Task: estimate the GGA-PBEsol result for Rh randomly substituted for Ru in ruthenium aluminide (RuAl) (Pm-3m, cubic) (defect-to-lattice-site ratio 6.1:100, corresponding to 12% of the ruthenium positions).
Answer: N(EF) 0.75 states/(eV atom)

Task: estimate the r2SCAN meta-GGA result for a self-supporting film (orientation (10-10), thickness 1.24 nm) of ditantalum nitride (Ta2N) (P-3m1, trigonal) (atomic layers: 14, termination: Ta on both faces, as-cut spacing to next Ta layer: 0.89 Å) (remark: magnetic here, unlike the bulk, perhaps spuriously; functionals differ widely on its moments).
Answer: N(EF) 0.530 states/(eV atom)

Q: What does PBEsol on rescaled r2SCAN geometries give for a freestanding [110]-oriented nanowire, 1.49 nm in diameter, of purple plague (AuAl2) (Fm-3m, cubic) (41 atoms per unit cell, composition Al27Au14) (remark: partly reconstructed from the ideal cut)?
A: The N(EF) is 0.393 states/(eV atom).

Q: What does PBEsol on rescaled r2SCAN geometries give for a self-supporting film (orientation (0001), thickness 2.08 nm) of Al3Pt2 (P-3m1, trigonal) (20 atomic layers, Al termination top and bottom, bulk-truncated d12(Al–Pt) = 0.97 Å)?
A: The N(EF) is 0.181 states/(eV atom).

Q: What does LDA on PBEsol geometries give for randomly placed Cu atoms on Ta sites in TaC (Fm-3m) (2.9 per 100 lattice sites, or 6% of the Ta sites)?
A: The N(EF) is 0.29 states/(eV atom).

Q: What does GGA-PBEsol give for randomly placed Zr atoms on Rh sites in Rh (Fm-3m) (12.0 per 100 lattice sites)?
A: The N(EF) is 1.1 states/(eV atom).

Task: estimate the GGA-PBEsol result for amorphous solid Ru36Al24N40 (quenched from the melt) (remark: some light atoms bonded to each other; its elements have begun to separate, so it may depend on the cell's size; a learned potential made the glass).
Answer: electronic density of states at the Fermi energy 0.47 states/(eV atom)

Q: What does LDA on PBEsol geometries give for Si randomly substituted for Zr in dizirconium silicide (Zr2Si) (I4/mcm, tetragonal) (defect-to-lattice-site ratio 6.2:100, corresponding to 9% of the zirconium positions)?
A: The N(EF) is 0.53 states/(eV atom).

Task: estimate the GGA-PBEsol result for In randomly substituted for Si in titanium disilicide (TiSi2) (Fddd, orthorhombic) (defect-to-lattice-site ratio 2.9:100, corresponding to 4% of the silicon positions).
Answer: N(EF) 0.40 states/(eV atom)

Q: What does r2SCAN meta-GGA give for a self-supporting film (orientation (0001), thickness 1.32 nm) of niobium disilicide (NbSi2) (P6_222, hexagonal) (6-atomic-layer-thick film)?
A: The N(EF) is 0.617 states/(eV atom).

Q: What does PBEsol on rescaled r2SCAN geometries give for a free-standing 0.57 nm diameter [010] nanowire of Ni2Si (Pnma) (9 atoms per repeat, as Ni6Si3) (remark: functionals differ widely on its moments)?
A: The N(EF) is 0.772 states/(eV atom).

Task: estimate the r2SCAN on PBEsol geometries result for Ru randomly substituted for Cu in copper (Cu) (Fm-3m, cubic) (c = 12.0/100 per lattice site).
Answer: N(EF) 0.49 states/(eV atom)

Q: What does RPBE on rescaled r2SCAN geometries give for a free-standing 0.57 nm thick (001) film of TaP (I41md) (4 atomic layers, unlike faces with the top one Ta-terminated, with 9 F atoms/nm² adsorbed in an ordered layer on the top face)?
A: The N(EF) per atom of the conductor is 0.562 states/(eV atom).

Task: estimate the r2SCAN meta-GGA result for a self-supporting film (orientation (110), thickness 1.3 nm) of scandium trialuminide (Al3Sc) (Pm-3m, cubic) (9 atomic planes, Al termination on each side, ordered Cl adsorption on the top surface at 4.2 atoms nm⁻²).
Answer: N(EF) per atom of the conductor 0.387 states/(eV atom)

Q: What does r2SCAN on PBEsol geometries give for randomly distributed Al vacancies in platinum dialuminide (PtAl2) (Fm-3m, cubic) (defect-to-lattice-site ratio 5.8:100, corresponding to 9% of the aluminum positions) (remark: the lattice partly rebuilt itself on relaxing; a cell changed shape, which a film might not allow)?
A: The N(EF) is 0.35 states/(eV atom).

Task: estimate the GGA-PBEsol result for Ga randomly substituted for W in tungsten (W) (Im-3m, cubic) (c = 3.0/100 per lattice site).
Answer: N(EF) 0.43 states/(eV atom)

Q: What does PBEsol + non-self-consistent spin-orbit coupling on rescaled r2SCAN geometries give for a free-standing 1.2 nm thick (10-10) film of TaSi2 (P6222) (17 atomic layers, both faces Si-terminated and cut 0.66 Å above the next Si layer)?
A: The N(EF) is 0.510 states/(eV atom).

Q: What does PBEsol + non-self-consistent spin-orbit coupling on rescaled r2SCAN geometries give for a self-supporting film (orientation (110), thickness 2.27 nm) of molybdenum disilicide (MoSi2) (I4/mmm, tetragonal) (10-atomic-layer-thick film)?
A: The N(EF) is 0.283 states/(eV atom).

Task: estimate the RPBE on rescaled r2SCAN geometries result for a freestanding [110]-oriented nanowire, 1.94 nm in diameter, of cobalt disilicide (CoSi2) (Fm-3m, cubic) (89 atoms per unit cell, composition Co30Si59).
Answer: N(EF) 0.550 states/(eV atom)

Q: What does RPBE on rescaled r2SCAN geometries give for a freestanding [001]-oriented nanowire, 0.64 nm in diameter, of AlCu3 (Pmmn, orthorhombic) (a shorter than b, 12 atoms per repeat, as Al3Cu9) (remark: partly reconstructed from the ideal cut)?
A: The N(EF) is 0.589 states/(eV atom).

Q: What does GGA-PBEsol give for amorphous solid Ru30Si45N25 (quenched from the melt) (remark: a learned potential made the glass)?
A: The electronic density of states at the Fermi energy is 0.28 states/(eV atom).

Task: estimate the r2SCAN meta-GGA result for a free-standing 1.09 nm thick (112) film of NbP (I41md) (10 atomic layers, unlike faces with the top one Nb-terminated, with 3.4 Cl atoms/nm² adsorbed in an ordered layer on the top face) (remark: magnetic here, unlike the bulk, perhaps spuriously; functionals differ widely on its moments).
Answer: N(EF) per atom of the conductor 0.448 states/(eV atom)

Task: estimate the LDA on PBEsol geometries result for antisite disorder in Zr4Al3 (P6/mmm) (long-range order parameter 0.01, where 1 is ordered and 0 random) (remark: the lattice partly rebuilt itself on relaxing; a cell changed shape, which a film might not allow).
Answer: N(EF) 0.84 states/(eV atom) and total energy per atom referenced to the perfect lattice 0.243 eV/atom

Q: What does r2SCAN on PBEsol geometries give for randomly distributed O interstitials in trinickel aluminide (Ni3Al) (Pm-3m, cubic) (concentration of 2.9 per 100 lattice sites, magnetic moments initialized parallel) (remark: any ferromagnetism of this host is weak, and may not be real; this functional tends to overestimate metals' moments)?
A: The N(EF) is 0.64 states/(eV atom).

Task: estimate the r2SCAN meta-GGA result for a freestanding [001]-oriented nanowire, 0.84 nm in diameter, of rhodium silicide (RhSi) (Pnma, orthorhombic) (26 atoms per unit cell, composition Rh13Si13) (remark: partly reconstructed from the ideal cut).
Answer: N(EF) 0.767 states/(eV atom)

Q: What does RPBE on rescaled r2SCAN geometries give for a free-standing 1.34 nm diameter [0001] nanowire of TaN (P-6m2) (38 atoms per repeat, as Ta19N19) (remark: a lower magnetic state may have been missed)?
A: The N(EF) is 0.375 states/(eV atom).

Q: What does r2SCAN meta-GGA give for a free-standing 1.09 nm diameter [0001] nanowire of Cu2Al3 (P-3m1) (32 atoms per repeat, as Al19Cu13)?
A: The N(EF) is 0.230 states/(eV atom).

Q: What does RPBE on rescaled r2SCAN geometries give for a free-standing 0.96 nm diameter [100] nanowire of OsAl (Pm-3m) (16 atoms per repeat, as Al8Os8) (remark: partly reconstructed from the ideal cut)?
A: The N(EF) is 0.891 states/(eV atom).

Q: What does RPBE on rescaled r2SCAN geometries give for a freestanding [0001]-oriented nanowire, 1.07 nm in diameter, of titanium (Ti) (P6_3/mmc, hexagonal) (24 atoms per unit cell) (remark: functionals differ widely on its moments)?
A: The N(EF) is 1.03 states/(eV atom).

Task: estimate the GGA-PBEsol result for amorphous solid Ru35Ta65 (quenched from the melt) (remark: a learned potential made the glass).
Answer: electronic density of states at the Fermi energy 0.84 states/(eV atom)

Q: What does PBEsol on rescaled r2SCAN geometries give for a self-supporting film (orientation (0001), thickness 1.48 nm) of vanadium disilicide (VSi2) (P6_222, hexagonal) (7-atomic-layer-thick film)?
A: The N(EF) is 0.670 states/(eV atom).

Task: estimate the GGA-PBEsol result for disorder due to antisite defects in TiAl2 (Cmmm, orthorhombic) (chemical long-range order 0.74 (1 ordered, 0 random), spin-polarized from a ferromagnetic start) (remark: relaxed without spin).
Answer: N(EF) 0.61 states/(eV atom) and total energy per atom referenced to the perfect lattice 0.104 eV/atom